Simulation summary

clean TiN(100) versus amorphous SiO2 with a surface OH density of 4.1 per nm², initial uptake of MoO2Br2 after the inhibitor bis(dimethylamino)dimethylsilane (100 Pa; a layer with a one-molecule gap in each cell wherever it stays), P_prec = 10 Pa
functional: transition-state theory on r2SCAN+rVV10 (no better than guessing on published processes)
remark: this method missed its lab check on sticking probabilities; first steps on ideal surfaces, not a film's selectivity; one patch of a glass that a learned potential made; the slab has a lower form; this approach missed its lab check on selectivity
log10 of the uptake rate on TiN(100) over that on SiO2 (250 °C): 4.4